Computed values

Crystal; Case; Method; Remark; Average back-bond ICOHP to C before surface modification (bonds that stay intact, surface C that receives 1 added Cl) [eV]; Final-state average ICOHP of the unbroken back bonds to C of surface C atoms having 1 added Cl neighbors [eV]
initially bare diamond(100), with symmetric dimers (2×1), after adsorbing 19.8 Cl per nm²; 1.01 nm² cell; r2SCAN+rVV10; "a rebuilt layer, which a real surface needn't reach; from a provisional projection; r2SCAN+rVV10's magnetism here may be an artefact"; -11.30; -10.86